First-principles data

1. Sc2Pt3Si5 (Cmc21), (010) surface: r²SCAN adsorption energy of whole H2S in r2SCAN -0.50 eV
2. Ag3Hg2In3Te8 (P-4): G0W0 with spin-orbit coupling computed band gap 0.4 eV
3. Cu1 Nd2 O6 Sn1 (P2<sub>1</sub>/m): r²SCAN density 7.43 g/cm³, energy above competing phases 27 meV/atom
4. N3 S1 Tm4 (R-3m): HSE (remark: 4f levels left out) computed band gap 0.0 eV
5. In3PTe3 (Pmn21), (100) surface: HSE06, as a correction to r2SCAN+rVV10 ionisation energy by HSE06 5.06 eV, electron affinity by HSE06 at the most stable face 4.49 eV
6. Ca1 Pb1 Te2 (P4/mmm): r²SCAN distance from the electrons' edge to the other spin's 0.00 eV, electrons' distance to the next band at their edge 0.13 eV, holes' least distance to the next band, among the states near their edge 0.75 eV, hole mass in the lightest direction 0.14 mₑ, hole mass in the heaviest direction 0.27 mₑ, distance from the holes' edge to the other spin's 0.00 eV
7. Al4 Ba6 O15 Sc2 (P2/c): r2SCAN, of the electrons alone, at long wavelengths birefringence 0.022, refractive index 1.905
8. Al1 Hg1 Sb1 Te1 (R3m): r2SCAN+rVV10 energy of formation -0.2 eV/atom
9. Ag1 As1 S1 (Pnma), (010) slab: r2SCAN+rVV10 work function 5.2 eV
10. Cs2 O9 Ti4 (C2/m): HSE net moment 0.0 μB/atom
11. Ga2 Mg3 S6 (R3): r²SCAN energy of formation -1.2 eV/atom
12. Pd15P2 (R-3), (10-14) surface: r²SCAN surface energy 1.5 J/m2
13. Ba1 Co1 (R-3m): r2SCAN+rVV10 density 5.31 g/cm³, energy above competing phases 259 meV/atom, cohesive energy 3.35 eV/atom, states at Fermi level 0.52 per eV per atom
14. Cu2 Se3 Si1 Te1 Zn1 (Cm), Ni<sub>Cu</sub>: the study of a defect (r2SCAN, against HSE06's band edges) defect's formation energy in mid-gap, under the growth that favours it 1.08 eV
15. O1 Y3 Zr1 (Pm-3m): r²SCAN shear modulus 40 GPa, Young's modulus 102 GPa
16. ordered In<sub>0.75</sub>Ga<sub>0.25</sub>P (I-42m): an optimally tuned hybrid (PBE-based, with a spin-orbit correction) computed excess of the least direct gap over the band gap, by the optimally tuned hybrid 0.00 eV
17. chalcopyrite GaAlAs2 (I-42d): r2SCAN+rVV10 net moment 0.0 μB/atom
18. O7 Pb1 Ti3 (P2<sub>1</sub>/m), V<sub>O</sub><sup>×</sup>, O-rich: r²SCAN defect formation energy 4.6 eV
19. In2 Se4 Te1 (C2/m): G₀W₀@r2SCAN (with r2SCAN's spin-orbit coupling added) computed least direct gap by G0W0 with spin-orbit coupling 1.98 eV, computed excess of the least direct gap over the band gap by G0W0 with spin-orbit coupling 0.44 eV
20. ordered Mg<sub>0.5</sub>Zn<sub>0.5</sub>S (P-4m2), (001) slab: r²SCAN surface energy 0.7 J/m2
21. C2 La2 S1 (C2/c): r²SCAN energy of formation -1.2 eV/atom
22. Zn2GaO2N (Cmc21): r2SCAN+rVV10 density 5.90 g/cm³, energy above competing phases 6 meV/atom, cohesive energy 4.16 eV/atom
23. Bi1 Li60 O60 Ta11 (C2/m): r²SCAN volume 10 Å³/atom
24. HfTa7Nb8C16 (P-1), (031) surface: r²SCAN work function 3.6 eV